Calculated properties

Crystal  Space group  System  Theory  Remark  Result
TiN(100) (clean surface)  -  bis(cyclopentadienyl)dihydridomolybdenum adsorbed on a full inhibitor layer of aniline (bound by aniline → C6H6N* + ½ H2; 4.5 per nm²), 1.78 nm² cell  rev-vdW-DF2//r2SCAN+rVV10  not checked against measurements; its electronic state is in doubt  E_ads of the molecule (negative = bound) -0.47 eV
β-Si₃N₄(0001) surface with OH and NH densities of 6.0 and 6.0 nm⁻², respectively  -  reaction O-H* + HfCp2Me2 → O-Hf(C5H5)2Me* + CH4 (HfCp2Me2 = bis(cyclopentadienyl)dimethylhafnium), 1.50 nm² cell, gas at 10 Pa  transition-state theory on r2SCAN+rVV10  this method missed its lab check on sticking probabilities; the slab has a lower form  Arrhenius E_a of the reaction from the adsorbed state at 250 °C 0.36 eV; log10 of the pre-exponential factor for the reaction from the adsorbed state in s⁻¹ at 250 °C 12.0; log10 of the first-order rate constant for reaction of the adsorbed species, in s⁻¹, at 250 °C 8.5; log10 of the reverse rate constant in s⁻¹ at 250 °C -10.8; log10 of the reactive uptake coefficient at 250 °C -3.6
clean (010) face of orthorhombic NiSi (Pnma, shortest axis b)  -  Zn atom (in C2H5Zn; bonded to C, and to 2 Si and 2 Ni of the surface) of reacted ZnEt2 (split into C2H5Zn (on Ni and Si) and C2H5 (on Si)), coverage 0.44 per nm²  RPBE ΔSCF on r2SCAN+rVV10 geometries  not checked against measurements; the thin slab distorts; the surface is metastable, as it has a lower form; other products may be lower  core-level Zn 2p3/2 binding-energy shift (relative to Zn bonded to 2 C in gaseous ZnEt2, after adding the adsorbate-free surface's work function) -2.49 eV
aqueous oxidation of the Si-Si bond of Si(GeH3)(SiH3)(OH)-SiH3 (a cluster model of SiGe) by HO2⁻  -  3 further explicit waters, etchant at 1 mol/L, multistep oxidation  ωB97M-V/C-PCM//B3LYP-D4  this method missed its lab check  activation free energy at 25 °C (largest rise from the reactants or any earlier minimum) 27.4 kJ/mol; log10 of the pseudo-first-order Eyring rate constant per bond in s⁻¹ at 25 °C and 1 mol/L etchant 8.0
α-cristobalite SiO₂(101) surface with 2.4 OSi(CH3)3 and 2.4 OH groups per nm²  -  C atom (in C3H6O2; bonded to 2 H and 2 C) of reacted EtCOOH (turned into C4H9O2 (with CH3 from the slab, on Si)), coverage 0.61 per nm²  r2SCAN on r2SCAN+rVV10 geometries  one of several forms of this termination; other products may be lower  net Bader charge of the carbon atom in the ground state 0.04 e; final-state Bader charge of C, including the core-hole charge -1.08 e; increase in the adsorbate's Bader electron population with the core hole (an overestimate of the charge transfer) 0.22
Se–Kr pair (neutral atoms, isolated)  -  lowest electronic state found, relative to the separate atoms  scalar-relativistic MP2  not checked against measurements  interaction energy at a separation of 0.6 Å 1100.9 eV; interaction energy at a separation of 0.7 Å 616.7 eV; interaction energy at a separation of 0.8 Å 370.9 eV; interaction energy at a separation of 0.9 Å 236.8 eV; interaction energy at a separation of 1 Å 156.7 eV; interaction energy at a separation of 1.1 Å 105.1 eV
t-Bi₂Pt  -  r2SCAN structure  r2SCAN + Boltzmann transport with a constant mean free path  not checked against measurements; without dispersion, so weakly bound layers or chains may lie too far apart  transverse orbital magnetoresistance Δρ/ρ at Bλ = 100 T nm (averaged over three axes) 4.0 %; transverse orbital magnetoresistance Δρ/ρ at Bλ = 1000 T nm (averaged over three axes) 81 %; orbital LMR at B × MFP = 100 T nm (mean of three axes) 1.7 %; orbital LMR at B × MFP = 1000 T nm (mean of three axes) 33 %
NH₂/H-terminated AlN(101̄0) (one NH₂ per surface Al, one H per surface N)  -  reaction N-H* + GaMe3 → N-GaMe2* + CH4 (first ligand exchange), 0.93 nm² cell  rev-vdW-DF2//r2SCAN+rVV10  not checked against measurements; includes a rearrangement after desorption  gaseous product desorption energy -0.14 eV
O₂Zr  No. 29  C on the O site (CO), on the 4a site with 3 Zr + 1 O neighbours at a mean 2.23 Å, with the pure elements as reservoirs  HSE  not checked against measurements  formation energy (charge -2, Fermi level at VBM) 15.14 eV
baddeleyite-type HfO₂  -  Os on the Hf site (OsHf), net spin 0 μB at charge -2 and 1 μB at charge -3  HISS  a lower electronic state was found; one charge is never the lowest (negative U); one vibration describes it poorly; the carrier changes its orbital on the way; from an extrapolated curve; such barriers missed their lab check, and real ones can be far lower  Marcus electron-capture barrier, q = -2 0.44 eV
amorphous InGaZnO4 (cooled at 3 K/ps)  -  O atom (bonded to 3 In and 1 Ga at 1.87 to 2.40 Å), defect-free, quenched sample 1  r²SCAN  such values missed their lab check; a learned potential made the glass; the sign means little, as η is near 1  ¹⁷O quadrupolar coupling constant C_Q 2.09 MHz; η_Q 0.91
H-adsorbed Si(100) (θ = 3.4 H/nm², clean starting surface: p(2×2), buckled dimers)  -  removal of one surface atom as SiH(g), 1.18 nm² cell  RPBE//r2SCAN+rVV10  not checked against measurements; an upper bound  removal energy of the most easily removed site found, with surface species providing any ligands 6.03 eV
α-BeO  -  H at an interstitial site (Hᵢ), charge -1, atom: Be with 4 O at 1.58 to 1.67 Å, 3.2 Å from the defect  PBEsol ΔSCF on r2SCAN geometries  such values missed their lab check, which had only other elements  binding-energy shift of the Be 1s photoemission peak from its position in the defect-free material -0.73 eV
ZrN  Fm-3m  randomly placed C atoms on N sites, 2.9 per 100 lattice sites, or 6% of the N sites  r2SCAN on PBEsol geometries  -  DOS at E_F 0.34 states/(eV atom)
CH₂CC_ads on ruthenium (101̄5)  -  -  rev-vdW-DF2  -  minimum bond length from adsorbed-species carbon to surface ruthenium 2.02 Å; longest carbon-carbon bond length in the adsorbate 1.43 Å; longest C–H bond in the adsorbed species 1.10 Å
α-Al₂O₃  No. 167  Be on the Al site (BeAl), charge +1, C1 but nearly C3 symmetry, local vibrational mode: the highest of 2  r²SCAN  its lab check passed, but had no case like this; may lie within the host's longitudinal optical band  harmonic vibrational wavenumber 917 cm^-1